diamond cubic silicon in Fd-3m, cubic, vacancy neighboring the oxygen interstitial, charge -1, spin 1/2, about C2v symmetry, nucleus: Si with 4 Si at 2.36 to 2.37 Å, 3.97 Å from the atom with the most spin, mean of 2 alike / DD-PBE0 on HSE06 geometries / Voronoi atomic spin population ρ 0.025 electrons